DFT results

Crystal & Symmetry & Case & Method & Remark & Calculated band gap at 0% tensile strain (highest occupied to lowest unoccupied level, zero if the solute adds carriers) [eV] & Calculated band gap at 1% tensile strain (highest occupied to lowest unoccupied level, zero if the solute adds carriers) [eV] & Calculated band gap at 2.5% tensile strain (highest occupied to lowest unoccupied level, zero if the solute adds carriers) [eV] & Calculated band gap at 5% tensile strain (highest occupied to lowest unoccupied level, zero if the solute adds carriers) [eV] & Calculated band gap at 7.5% tensile strain (highest occupied to lowest unoccupied level, zero if the solute adds carriers) [eV] & Calculated band gap at 10% tensile strain (highest occupied to lowest unoccupied level, zero if the solute adds carriers) [eV] \\
\hline
Si (silicon) & Fd-3m, No. 227 & ordered alloy with Bi substituting for 1 of 16 Si atoms, neutral Si15Bi cell of symmetry F-43m, in tension along [111], other stresses relaxed & r²SCAN & on a k-mesh that may miss the band edges & 0.00 & 0.00 & 0.00 & 0.00 & 0.00 & 0.00 \\